TiN/1.8-nm HfO<sub>2</sub>/0.5-nm SiO<sub>2</sub> with 1 cap-plane Al, 3 oxygen-plane N and 4 contact-plane W atoms | PBE | work per unit area to separate the interface into two free surfaces: 6.20 J/m2